Compound; Symmetry; Method; Result
C12H10Cl2N6O8; P-1; r2SCAN+SOC; "valence spin splitting 0.00 meV; valence spin splitting coefficient α 0.00 eV Å; conduction spin splitting 0.00 meV; conduction spin splitting coefficient α 0.00 eV Å"
Li4Pt3O8; R-3m; r2SCAN+SOC; "valence spin splitting 0.00 meV; valence spin splitting coefficient α 0.00 eV Å; conduction spin splitting 0.00 meV; conduction spin splitting coefficient α 0.00 eV Å"
C8H18N2NiP2S2; P21/c; r2SCAN+SOC; "valence spin splitting 0.00 meV; valence spin splitting coefficient α 0.00 eV Å; conduction spin splitting 0.00 meV; conduction spin splitting coefficient α 0.00 eV Å"
C5H5F5O2Zn; P-1; r2SCAN+SOC; "valence spin splitting 0.00 meV; valence spin splitting coefficient α 0.00 eV Å; conduction spin splitting 0.00 meV; conduction spin splitting coefficient α 0.00 eV Å"
TlCuGa2Br8; P-3; r2SCAN+SOC; "valence spin splitting 0.00 meV; valence spin splitting coefficient α 0.00 eV Å; conduction spin splitting 0.00 meV; conduction spin splitting coefficient α 0.00 eV Å"
AcScO2Se; P4mm; r2SCAN+SOC; "valence spin splitting 0.00 meV; conduction spin splitting 1 meV"
C10H12F2O2S; P21; r2SCAN+SOC; "valence spin splitting 0.00 meV; conduction spin splitting 0.00 meV"
Bi4V2O11; P-1; r2SCAN+SOC; "valence spin splitting 0.00 meV; valence spin splitting coefficient α 0.00 eV Å; conduction spin splitting 0.00 meV; conduction spin splitting coefficient α 0.00 eV Å"
Ba5As2OSe; Cmc21; r2SCAN+SOC; "valence spin splitting 9 meV; valence spin splitting coefficient α 0.33 eV Å; conduction spin splitting 0.00 meV"
CaAg2GeSe4; Pmn21; r2SCAN+SOC; "valence spin splitting 0.00 meV; valence spin splitting coefficient α 0.10 eV Å; conduction spin splitting 0.00 meV; conduction spin splitting coefficient α 0.05 eV Å"
NaInGeS3; P21/m; r2SCAN+SOC; "valence spin splitting 0.00 meV; valence spin splitting coefficient α 0.00 eV Å; conduction spin splitting 0.00 meV; conduction spin splitting coefficient α 0.00 eV Å"
MgGa2Se2S2; R-3m; r2SCAN+SOC; "valence spin splitting 0.00 meV; valence spin splitting coefficient α 0.00 eV Å; conduction spin splitting 0.00 meV; conduction spin splitting coefficient α 0.00 eV Å"
RaNH; I4mm; r2SCAN+SOC; "valence spin splitting 0.00 meV; conduction spin splitting 2 meV; conduction spin splitting coefficient α 0.16 eV Å"
C10H7BrN2O2; P-1; r2SCAN+SOC; "valence spin splitting 0.00 meV; valence spin splitting coefficient α 0.00 eV Å; conduction spin splitting 0.00 meV; conduction spin splitting coefficient α 0.00 eV Å"
C6H10NNaO9S; P-1; r2SCAN+SOC; "valence spin splitting 0.00 meV; valence spin splitting coefficient α 0.00 eV Å; conduction spin splitting 0.00 meV; conduction spin splitting coefficient α 0.00 eV Å"
ScPO4; P6422; r2SCAN+SOC; "valence spin splitting 0.00 meV; conduction spin splitting 0.00 meV"